Computed values

compound	space group	system	functional	volume per atom [Å³ per atom]
trigonal MnTiSb₂	No. 164	spin-parallel state	GGA-PBEsol	20.0
cubic KRuO₃	No. 221	-	GGA-PBEsol	11.5
orthorhombic Hg₂Cd₂STe₃	No. 47	-	MACE-MPA-0 (machine-learned potential)	27.6
Ba2Mg2SiGe	Pmc21	-	MACE-MPA-0 (machine-learned potential)	28.6